[RPBE//r2SCAN+rVV10] Si0.5Ge0.5(100)-(2×1), with one Cl on each dimer atom, after replacing 3.3 Cl per nm² by F, 1.23 nm² cell (remark: one random arrangement of the alloy; r2SCAN+rVV10 missed its lab check on level shifts): change in the vacuum level from the unmodified surface, with potentials aligned deep in the slab = 0.29 eV